First-principles data

Within HSE06 at r²SCAN's lattice, the sulfur–tin complex (S_O–Sn_Zn) in zinc oxide (ZnO) (charge state +2, C_3v symmetry) (remark: further local modes may be missing) is found to have a mean distance from S to 3 Zn neighbours (for the defect's S) of 2.294 Å.